We ran DD-PBE0 on r2SCAN geometries on an extra Mg atom in amorphous Nb2O5 (Fermi level at mid-gap) (remark: not checked against measurements; a learned potential made the glass) and found that its thermodynamically stable charge state is 2 e.

When Mn on Al's site at the As core of the 90° Shockley partial in AlAs (space group F-43m) (Burgers vector 1/6⟨112⟩, line along ⟨110⟩, glide plane (111), core structure: glide set, with the double-period reconstruction, one defect per 16.1 Å of line) is calculated with HSE06 on r2SCAN geometries (remark: not checked against measurements), the lowest-formation-energy charge state in the dislocation core, EF at midgap is -1 e, the ground-state charge of the defect in bulk material away from the dislocation, EF at the middle of the band gap is -1 e, the ε(+1/0) − E_VBM in the bulk is 0.03 eV and the ε(0/-1) − E_VBM in the bulk is 0.34 eV.

We ran DD-PBE0 on r2SCAN geometries on an extra Y atom in amorphous phosphosilicate with eight Si per P (midgap Fermi level) (remark: not checked against measurements; the glass is a bond-switching model) and found that its thermodynamically stable charge state is 1 e.

When an added Ir atom in a-Si₂N₂O (midgap Fermi level) is calculated with DD-PBE0 on r2SCAN geometries (remark: not checked against measurements; a learned potential made the glass; no lower charge was tried; the guest binds to a flaw of the glass in some cells), the thermodynamically stable charge state is -1 e.

We ran HSE06 on r2SCAN geometries on an extra Co atom in amorphous AlN (Fermi level at mid-gap) (remark: not checked against measurements; a learned potential made the glass) and found that its thermodynamically stable charge state is 1 e.

We ran DD-PBE0 on r2SCAN geometries on a single interstitial Ni atom in a-SiBCN:H with 8% H (midgap Fermi level) (remark: not checked against measurements; the glass is a bond-switching model; the guest binds to a flaw of the glass in some cells) and found that its thermodynamically stable charge state is 0.00 e.

We ran HSE06 on r2SCAN geometries on substitutional O on the C site at the 30° Shockley partial dislocation in C (space group Fd-3m) (Burgers vector 1/6⟨112⟩, line along ⟨110⟩, glide plane (111), core structure: glide set, with its core atoms paired along the line, one defect per 10.1 Å of line) (remark: not checked against measurements) and found that its lowest-formation-energy charge state in the dislocation core, EF at midgap is 0.00 e, its ground-state charge of the defect in bulk material away from the dislocation, EF at the middle of the band gap is 0.00 e, its charge transition level ε(+1/0) at the dislocation core, relative to the bulk VBM is 1.76 eV, its charge transition level ε(0/-1) at the dislocation core, relative to the bulk VBM is 3.55 eV, its charge transition level ε(-1/-2) at the dislocation core, relative to the bulk VBM is 4.96 eV and its ε(+2/+1) − E_VBM in the bulk is 0.30 eV.

We ran PBEsol on r2SCAN geometries on one W interstitial in porous carbon-doped oxide (SiCOH) with a methyl-to-Si ratio of 2/3 (midgap Fermi level) (remark: not checked against measurements; the glass is a bond-switching model; a higher charge may be more stable; no lower charge was tried; this method may prefer other sites) and found that its thermodynamically stable charge state is 0.00 e.

We ran HSE06 on r2SCAN geometries on Ga-site As at a perfect 60° dislocation with Ga core in GaAs (space group F-43m) (Burgers vector 1/2⟨110⟩, line along ⟨110⟩, glide plane (111), core structure: glide set, with a 5/7 ring and a single period, one defect per 16.0 Å of line) (remark: not checked against measurements) and found that its lowest-formation-energy charge state in the dislocation core, EF at midgap is 0.00 e, its ground-state charge of the defect in bulk material away from the dislocation, EF at the middle of the band gap is 1 e, its ε(+2/+1) − E_VBM in the bulk is 0.50 eV and its ε(+1/0) − E_VBM in the bulk is 0.86 eV.

When In substituting for Ga at an undissociated screw dislocation in GaP (space group F-43m) (Burgers vector 1/2⟨110⟩, line along ⟨110⟩, core structure: glide set, reconstructed with a double period, one defect per 15.4 Å of line) is calculated with HSE06 on r2SCAN geometries (remark: not checked against measurements), the lowest-formation-energy charge state in the dislocation core, EF at midgap is 0.00 e, the ground-state charge of the defect in bulk material away from the dislocation, EF at the middle of the band gap is 0.00 e, the charge transition level ε(+2/0) at the dislocation core, relative to the bulk VBM is 0.44 eV and the charge transition level ε(0/-1) at the dislocation core, relative to the bulk VBM is 1.67 eV.

We ran r2SCAN+rVV10 on r2SCAN geometries on an extra Ni atom in fluorosilicate glass (SiOF) with 7% F (Fermi level at mid-gap) (remark: not checked against measurements; the glass is a bond-switching model) and found that its thermodynamically stable charge state is 1 e.

When an added La atom in a-SrTiO₃ (midgap Fermi level) is calculated with HSE06 on r2SCAN geometries (remark: not checked against measurements; a learned potential made the glass), the thermodynamically stable charge state is 3 e.

When silicon on the boron sublattice at the B-core 30° Shockley partial dislocation in BAs (space group F-43m) (Burgers vector 1/6⟨112⟩, line along ⟨110⟩, glide plane (111), core structure: glide set, with its core atoms paired along the line, one defect per 13.5 Å of line) is calculated with HSE06 on r2SCAN geometries (remark: not checked against measurements), the lowest-formation-energy charge state in the dislocation core, EF at midgap is 1 e and the ground-state charge of the defect in bulk material away from the dislocation, EF at the middle of the band gap is 1 e.

When an added La atom in a-HfO₂ (midgap Fermi level) is calculated with r2SCAN+rVV10 on r2SCAN geometries (remark: not checked against measurements; a learned potential made the glass), the thermodynamically stable charge state is 3 e.

When an added Zn atom in a-Nb₂O₅ (midgap Fermi level) is calculated with r2SCAN+rVV10 on r2SCAN geometries (remark: not checked against measurements; a learned potential made the glass), the thermodynamically stable charge state is 2 e.

When substitutional Au on the Ge site at the 90° Shockley partial dislocation in Ge (space group Fd-3m) (Burgers vector 1/6⟨112⟩, line along ⟨110⟩, glide plane (111), core structure: glide set, with the double-period reconstruction, one defect per 16.1 Å of line) is calculated with HSE06 on r2SCAN geometries (remark: not checked against measurements; an electronic state is unsure), the lowest-formation-energy charge state in the dislocation core, EF at midgap is -1 e, the ground-state charge of the defect in bulk material away from the dislocation, EF at the middle of the band gap is -1 e, the ε(+1/0) − E_VBM in the bulk is 0.11 eV, the ε(0/-1) − E_VBM in the bulk is 0.22 eV, the ε(-1/-2) − E_VBM in the bulk is 0.61 eV and the ε(-2/-3) − E_VBM in the bulk is 0.77 eV.

When an added La atom in a-MgSiO₃ (midgap Fermi level) is calculated with r2SCAN+rVV10 on r2SCAN geometries (remark: not checked against measurements; a learned potential made the glass), the thermodynamically stable charge state is 3 e.

When an interstitial Nb atom in amorphous hydrogenated silicon nitride, a-SiN:H, containing 20 at.% H (midgap Fermi level) is calculated with HSE06 on r2SCAN geometries (remark: not checked against measurements; the glass is a bond-switching model; no lower charge was tried), the thermodynamically stable charge state is 1 e.

When Pd dissolved interstitially in a-SiCN:H with 39% H (midgap Fermi level) is calculated with DD-PBE0 on r2SCAN geometries (remark: not checked against measurements; the glass is a bond-switching model), the thermodynamically stable charge state is 0.00 e.

We ran HSE06 on r2SCAN geometries on carbon on the indium sublattice at the In-core 90° Shockley partial dislocation in InP (space group F-43m) (Burgers vector 1/6⟨112⟩, line along ⟨110⟩, glide plane (111), core structure: glide set, with the double-period reconstruction, one defect per 16.7 Å of line) (remark: not checked against measurements) and found that its thermodynamically stable defect charge state at the core, EF at 64% of the band gap above the VBM is 2 e, its most stable charge state in the bulk with the Fermi level 64% of the way up the gap is 1 e, its ε(+1/0) − E_VBM in the bulk is 1.07 eV and its ε(0/-1) − E_VBM in the bulk is 1.28 eV.

When P replacing N at an edge-type threading dislocation with an a-type Burgers vector in GaN (space group P6₃mc) (Burgers vector 1/3⟨11-20⟩, line along [0001], glide plane (1-100), core structure: 8 ring, one defect per 10.4 Å of line) is calculated with HSE06 on r2SCAN geometries (remark: not checked against measurements), the lowest-formation-energy charge state in the dislocation core, EF at midgap is 0.00 e, the ground-state charge of the defect in bulk material away from the dislocation, EF at the middle of the band gap is 0.00 e, the charge transition level ε(+2/0) at the dislocation core, relative to the bulk VBM is 1.36 eV, the charge transition level ε(0/-2) at the dislocation core, relative to the bulk VBM is 2.56 eV and the ε(+1/0) − E_VBM in the bulk is 0.04 eV.

When an extra Fe atom in amorphous HfO2 (Fermi level at mid-gap) is calculated with HSE06 on r2SCAN geometries (remark: not checked against measurements; a learned potential made the glass), the thermodynamically stable charge state is 2 e.

When O on C's site at the Si core of the basal 90° Shockley partial in SiC (space group P63mc) (4H polytype, Burgers vector 1/3⟨1-100⟩, line along ⟨11-20⟩, glide plane (0001), core structure: glide set, with the single-period reconstruction, one defect per 12.3 Å of line) is calculated with HSE06 on r2SCAN geometries (remark: not checked against measurements), the lowest-formation-energy charge state in the dislocation core, EF at midgap is 1 e, the ground-state charge of the defect in bulk material away from the dislocation, EF at the middle of the band gap is 2 e, the charge transition level ε(+2/+1) at the dislocation core, relative to the bulk VBM is 1.24 eV, the charge transition level ε(+1/0) at the dislocation core, relative to the bulk VBM is 1.68 eV, the ε(+2/+1) − E_VBM in the bulk is 2.12 eV and the ε(+1/0) − E_VBM in the bulk is 2.33 eV.

We ran PBEsol on r2SCAN geometries on an extra Sc atom in organosilicate glass (SiCOH) with one methyl group to three Si (midgap Fermi level) (remark: not checked against measurements; the glass is a bond-switching model; a higher charge may be more stable) and found that its thermodynamically stable charge state is 1 e.

We ran HSE06 on r2SCAN geometries on Pd_i at the core of the undissociated 60° dislocation in Si (space group Fd-3m) (Burgers vector 1/2⟨110⟩, line along ⟨110⟩, glide plane (111), core structure: glide set, with a 5/7 ring and its core atoms paired along the line, one defect per 15.4 Å of line) (remark: not checked against measurements) and found that its lowest-formation-energy charge state in the dislocation core, EF at midgap is 0.00 e and its ground-state charge of the defect in bulk material away from the dislocation, EF at the middle of the band gap is 0.00 e.

We ran HSE06 on r2SCAN geometries on an extra Mn atom in amorphous InGaZnO4 (Fermi level at mid-gap) (remark: not checked against measurements; a learned potential made the glass) and found that its thermodynamically stable charge state is 3 e.

When an extra Rh atom in organosilicate glass (SiCOH) with one methyl group to three Si (midgap Fermi level) is calculated with r2SCAN+rVV10 on r2SCAN geometries (remark: not checked against measurements; the glass is a bond-switching model), the thermodynamically stable charge state is 0.00 e.

When an extra Li atom in amorphous HfAl2O5 (Fermi level at mid-gap) is calculated with PBEsol on r2SCAN geometries (remark: not checked against measurements; a learned potential made the glass), the thermodynamically stable charge state is 1 e.

We ran DD-PBE0 on r2SCAN geometries on an extra Mg atom in amorphous ZrO2 (Fermi level at mid-gap) (remark: not checked against measurements; a learned potential made the glass) and found that its thermodynamically stable charge state is 2 e.

When an extra Cs atom in porous organosilicate glass (SiCOH) with two methyl groups to three Si (Fermi level at mid-gap) is calculated with PBEsol on r2SCAN geometries (remark: not checked against measurements; the glass is a bond-switching model), the thermodynamically stable charge state is 1 e.

When an added Ge atom in a-Si₄O₅N₂ (midgap Fermi level) is calculated with HSE06 on r2SCAN geometries (remark: not checked against measurements; a learned potential made the glass; no lower charge was tried), the thermodynamically stable charge state is 0.00 e.

When an added Ca atom in a-La₂Si₂O₇ (midgap Fermi level) is calculated with r2SCAN+rVV10 on r2SCAN geometries (remark: not checked against measurements; a learned potential made the glass), the thermodynamically stable charge state is 2 e.